Ta2SiH (space group I4/mcm) | DFT (r2SCAN) | volume-specific absorption cross-section σ_abs/V of a small sphere in H₂O (400–700 nm) 11 μm²/μm³ | volume-specific absorption cross-section σ_abs/V of a small sphere in H₂O (700–1350 nm) 6.0 μm²/μm³
Cu6FeO8 (space group Fm-3m) | r2SCAN+U | volume-specific absorption cross-section σ_abs/V of a small sphere in H₂O (400–700 nm) 11 μm²/μm³ | volume-specific absorption cross-section σ_abs/V of a small sphere in H₂O (700–1350 nm) 6.6 μm²/μm³
TmPdAl (space group Pnma) | DFT (r2SCAN) | volume-specific absorption cross-section σ_abs/V of a small sphere in H₂O (400–700 nm) 20 μm²/μm³ | volume-specific absorption cross-section σ_abs/V of a small sphere in H₂O (700–1350 nm) 4.5 μm²/μm³
ZrPd6Sn (space group P4/mmm) | DFT (r2SCAN) | volume-specific absorption cross-section σ_abs/V of a small sphere in H₂O (400–700 nm) 11 μm²/μm³ | volume-specific absorption cross-section σ_abs/V of a small sphere in H₂O (700–1350 nm) 3.0 μm²/μm³
Ti2GaC MAX phase (space group P63/mmc) | DFT (r2SCAN) | volume-specific absorption cross-section σ_abs/V of a small sphere in H₂O (400–700 nm) 13 μm²/μm³ | volume-specific absorption cross-section σ_abs/V of a small sphere in H₂O (700–1350 nm) 5.3 μm²/μm³
La4PtAsTe2 (space group P2/m) | r2SCAN+rVV10 | volume-specific absorption cross-section σ_abs/V of a small sphere in H₂O (400–700 nm) 8.8 μm²/μm³ | volume-specific absorption cross-section σ_abs/V of a small sphere in H₂O (700–1350 nm) 11 μm²/μm³
NiIr3Zn4 (space group I4/mmm) | DFT (r2SCAN) | volume-specific absorption cross-section σ_abs/V of a small sphere in H₂O (400–700 nm) 19 μm²/μm³ | volume-specific absorption cross-section σ_abs/V of a small sphere in H₂O (700–1350 nm) 6.2 μm²/μm³
Pd6Ge2S (space group P-62m) | DFT (r2SCAN) | volume-specific absorption cross-section σ_abs/V of a small sphere in H₂O (400–700 nm) 18 μm²/μm³ | volume-specific absorption cross-section σ_abs/V of a small sphere in H₂O (700–1350 nm) 5.6 μm²/μm³
Cu2Zn7Ga2 (space group C2/m) | DFT (r2SCAN) | volume-specific absorption cross-section σ_abs/V of a small sphere in H₂O (400–700 nm) 6.3 μm²/μm³ | volume-specific absorption cross-section σ_abs/V of a small sphere in H₂O (700–1350 nm) 2.1 μm²/μm³
La2Ag3AuSn4 (space group P-4m2) | DFT (r2SCAN) | volume-specific absorption cross-section σ_abs/V of a small sphere in H₂O (400–700 nm) 16 μm²/μm³ | volume-specific absorption cross-section σ_abs/V of a small sphere in H₂O (700–1350 nm) 5.9 μm²/μm³
Sr7Pt3 (space group Pnma) | DFT (r2SCAN) | volume-specific absorption cross-section σ_abs/V of a small sphere in H₂O (400–700 nm) 38 μm²/μm³ | volume-specific absorption cross-section σ_abs/V of a small sphere in H₂O (700–1350 nm) 7.2 μm²/μm³
Zr6MoRh5 (space group Cmmm) | DFT (r2SCAN) | volume-specific absorption cross-section σ_abs/V of a small sphere in H₂O (400–700 nm) 14 μm²/μm³ | volume-specific absorption cross-section σ_abs/V of a small sphere in H₂O (700–1350 nm) 5.2 μm²/μm³
Zr2Pt3Au3 (space group R32) | DFT (r2SCAN) | volume-specific absorption cross-section σ_abs/V of a small sphere in H₂O (400–700 nm) 11 μm²/μm³ | volume-specific absorption cross-section σ_abs/V of a small sphere in H₂O (700–1350 nm) 4.8 μm²/μm³
AuBe5 (space group F-43m) | DFT (r2SCAN) | volume-specific absorption cross-section σ_abs/V of a small sphere in H₂O (400–700 nm) 8.5 μm²/μm³ | volume-specific absorption cross-section σ_abs/V of a small sphere in H₂O (700–1350 nm) 12 μm²/μm³
ScAu6In (space group C2/m) | DFT (r2SCAN) | volume-specific absorption cross-section σ_abs/V of a small sphere in H₂O (400–700 nm) 15 μm²/μm³ | volume-specific absorption cross-section σ_abs/V of a small sphere in H₂O (700–1350 nm) 3.4 μm²/μm³
Ba5Al5Bi (space group P-6m2) | DFT (r2SCAN) | volume-specific absorption cross-section σ_abs/V of a small sphere in H₂O (400–700 nm) 15 μm²/μm³ | volume-specific absorption cross-section σ_abs/V of a small sphere in H₂O (700–1350 nm) 4.4 μm²/μm³
Y2MgAg6 (space group C2/m) | DFT (r2SCAN) | volume-specific absorption cross-section σ_abs/V of a small sphere in H₂O (400–700 nm) 22 μm²/μm³ | volume-specific absorption cross-section σ_abs/V of a small sphere in H₂O (700–1350 nm) 7.6 μm²/μm³
NbIr2Pt (space group P4/mmm) | DFT (r2SCAN) | volume-specific absorption cross-section σ_abs/V of a small sphere in H₂O (400–700 nm) 6.0 μm²/μm³ | volume-specific absorption cross-section σ_abs/V of a small sphere in H₂O (700–1350 nm) 2.9 μm²/μm³
anti-rutile Ti2N | DFT (r2SCAN) | volume-specific absorption cross-section σ_abs/V of a small sphere in H₂O (400–700 nm) 15 μm²/μm³ | volume-specific absorption cross-section σ_abs/V of a small sphere in H₂O (700–1350 nm) 6.4 μm²/μm³
Mg2ZrPt (space group Cmcm) | DFT (r2SCAN) | volume-specific absorption cross-section σ_abs/V of a small sphere in H₂O (400–700 nm) 20 μm²/μm³ | volume-specific absorption cross-section σ_abs/V of a small sphere in H₂O (700–1350 nm) 5.9 μm²/μm³
Zr7Rh2Pt2 (space group Imm2) | DFT (r2SCAN) | volume-specific absorption cross-section σ_abs/V of a small sphere in H₂O (400–700 nm) 16 μm²/μm³ | volume-specific absorption cross-section σ_abs/V of a small sphere in H₂O (700–1350 nm) 4.5 μm²/μm³
MgRuRhSn (space group F-43m) | DFT (r2SCAN) | volume-specific absorption cross-section σ_abs/V of a small sphere in H₂O (400–700 nm) 18 μm²/μm³ | volume-specific absorption cross-section σ_abs/V of a small sphere in H₂O (700–1350 nm) 9.2 μm²/μm³
YPd2In3 (space group Immm) | DFT (r2SCAN) | volume-specific absorption cross-section σ_abs/V of a small sphere in H₂O (400–700 nm) 17 μm²/μm³ | volume-specific absorption cross-section σ_abs/V of a small sphere in H₂O (700–1350 nm) 4.6 μm²/μm³
LaPd4As2 (space group Cmmm) | DFT (r2SCAN) | volume-specific absorption cross-section σ_abs/V of a small sphere in H₂O (400–700 nm) 19 μm²/μm³ | volume-specific absorption cross-section σ_abs/V of a small sphere in H₂O (700–1350 nm) 6.8 μm²/μm³